First-principles data

| formula | symmetry | case | functional | remark | result |
|---|---|---|---|---|---|
| c-BN | - | antisite boron on the nitrogen sublattice (B_N), q = +4 | r²SCAN | such values missed their lab check | initial-state N 1s binding-energy shift from the perfect crystal (mean over 3 atoms 2.0 Å from the defect's centre) 3.98 eV; initial-state N 1s binding-energy shift from the perfect crystal (mean over 2 atoms 2.6 Å from the defect's centre) 2.62 eV; initial-state N 1s binding-energy shift from the perfect crystal (mean over 3 atoms 3.1 Å from the defect's centre) 2.49 eV |
| wurtzite AlN | P63mc | Ga on Al's site next to Si on Al's site, charge -1 | r²SCAN | such values missed their lab check | initial-state N 1s binding-energy shift from the perfect crystal (one atom 5.7 Å from the defect's centre) -0.99 eV; initial-state N 1s binding-energy shift from the perfect crystal (mean over 2 atoms 6.3 Å from the defect's centre) -0.91 eV |
| wurtzite GaN | P63mc | Ca on Ga's site next to Ge on Ga's site, charge 0 | r²SCAN | such values missed their lab check | initial-state N 1s binding-energy shift from the perfect crystal (one atom 1.3 Å from the defect's centre) -0.40 eV; initial-state N 1s binding-energy shift from the perfect crystal (one atom 2.0 Å from the defect's centre) 0.69 eV; initial-state N 1s binding-energy shift from the perfect crystal (mean over 2 atoms 2.8 Å from the defect's centre) -1.04 eV; initial-state N 1s binding-energy shift from the perfect crystal (mean over 2 atoms 3.1 Å from the defect's centre) 0.58 eV; initial-state N 1s binding-energy shift from the perfect crystal (one atom 3.7 Å from the defect's centre) -1.03 eV |